Calculated properties

Formula; Symmetry; Theory; Result
K2NiWO2(PO4)2; P41212; r2SCAN+U; "conduction-band effective mass parallel to the ab plane 8.5 mₑ; effective mass of electrons along the crystallographic c axis 6.4 mₑ"
matlockite-type PbBrF; -; r2SCAN meta-GGA; "conduction-band effective mass parallel to the ab plane 0.46 mₑ; effective mass of electrons along the crystallographic c axis 0.36 mₑ"
BaCaAl4O8; Imm2, orthorhombic; r2SCAN meta-GGA; "electron effective mass along the b axis 0.41 mₑ; effective mass of electrons along the crystallographic c axis 0.42 mₑ; electron effective mass along a 0.46 mₑ"
Ag4BeF6; Cc; r2SCAN meta-GGA; "electron effective mass m_e* at 5° from the (001) normal 0.53 mₑ; electron effective mass along the b axis 0.59 mₑ; electron effective mass m_e* at 5° from a 0.84 mₑ"
TlSnS3; P-1, triclinic; r2SCAN+rVV10; "effective electron mass at 20° to the [111] direction 0.36 mₑ; electron effective mass m_e* at 15° from a 0.84 mₑ; effective electron mass at 14° to the [01−1] direction 0.98 mₑ"
Mn11Ta4O21; P-3c1, trigonal; r2SCAN+U; conduction-band effective mass parallel to the ab plane 0.82 mₑ
CsSbF4; Pbam, orthorhombic; r2SCAN meta-GGA; "effective mass of electrons along the crystallographic c axis 1.1 mₑ; electron effective mass along the b axis 4.1 mₑ; electron effective mass along a 9.1 mₑ"
Ba2Nb6O15(TeO3)2; C2/m, monoclinic; r2SCAN meta-GGA; "electron effective mass along the b axis 0.57 mₑ; electron effective mass m_e* at 3° from a 1.9 mₑ; electron effective mass m_e* at 3° from the (001) normal 3.5 mₑ"